DFT results

[PET-OMAD-S (machine-learned potential)] HfNb₅Au₂ in P4̄m2, No. 115: Voigt–Reuss–Hill shear modulus = 61.24 GPa, VRH Young's modulus = 163.9 GPa, max. Γ phonon freq. (computed cell) = 237.6 1/cm, alloy formation enthalpy from the Pm3̄n parent compounds Nb₃Au and Hf₃Au = -6.871 meV/atom, Poisson's ratio (Voigt–Reuss–Hill average) = 0.338, polycrystalline longitudinal sound velocity = 4.538 km/s
[PET-OMat-S (machine-learned potential)] Ca₂Mg₄Pd₃Pt in Amm2, No. 38: K_0 = 62 GPa